When Sc₁₇Ir₆MoO₃₆ (P1, no. 1) is calculated with r²SCAN (remark: the magnetic order is undecided), the largest site-resolved magnetic moment is 1.60 Bohr magnetons, the magnetization is 0.05 T and the energy by which FM order is favored over the best competing order is 0.0 meV per magnetic atom.
When CeSb₂(011) surface (Cmce, no. 64) is calculated with r2SCAN+rVV10, the surface energy σ is 0.8 J/m^2.
We ran r²SCAN on a neutral Te monovacancy in K₂SiTe₅ (I4/mcm, no. 140) and found that its ΔM_tot per vacancy is 0.00 Bohr magnetons.
When Sc₄ZrN₄(101̄4) surface (R3̄m, no. 166) is calculated with r²SCAN, the E_vac − E_F is 2.7 eV.
When Mg₅Pt₁₀Si₁₆ (F4̄3m, no. 216) is calculated with r²SCAN, the bulk elastic modulus is 142 GPa.
When ScWSi(0001) surface (P6̄2m, no. 189) is calculated with LDA, the surface energy σ is 2.4 J/m^2.
We ran HSE06 on Ca2Pt3O8 (R-3m) and found that its net spin moment is 0.0 μ_B/atom.
Experimentally, TlSe (I4/mcm) has a formation enthalpy of -61.1 kJ/mol (tetragonal, 298 K). We ran r²SCAN on tetragonal TlSe (I4/mcm, no. 140) and found that its formation enthalpy is -0.4 eV atom⁻¹.
We ran r²SCAN on Ba₇SrW₁₆O₄₈(TeO₃)₈ (Cm, no. 8) and found that its volume per atom is 15 Å3/atom.
When Ca₂CdP₂(130) surface (Cmc2₁, no. 36) is calculated with band alignment (HSE06, as a correction to r2SCAN+rVV10), the HSE06 driving force for photocatalytic H₂ evolution at pH 7 is 2.38 eV, the HSE06 driving force for water oxidation at pH 7 is -1.63 eV and the min(HER margin, OER margin) at pH = 7 (HSE06, most stable surface) is -1.63 eV.
We ran r²SCAN on Pd₂In(210) surface (Pnma, no. 62) and found that its E_vac − E_F is 4.6 eV.
When ScSbS₃ (R3m, no. 160) is calculated with HSE06, the calculated band gap E_g is 1.6 eV.